{"formula": "P-on-Ni substitution at the coincidence heterointerface of Pnma NiSi(010) and WC-prototype TaN(0001) with Ta termination", "case": "1 solute per 1.42 nm², 5:19 surface unit cell match, twist angle 7.4°, TaN strain 3.5% and -3%", "xc": "r²SCAN", "remark": "not checked against measurements; an idealized interface, with no sites tried inside the TaN; the host has moments that may be an artifact; the conductor would break within itself first", "free-surface segregation energy from a substitutional site in bulk NiSi (negative if bound) (solute on the TaN fracture surface) [eV]": -4.70}